DFT results

[r²SCAN+rVV10] rhombohedral Cd₃S₂Cl₂ (space group R3̄m, no. 166): ΔE_f = -1.04 eV per atom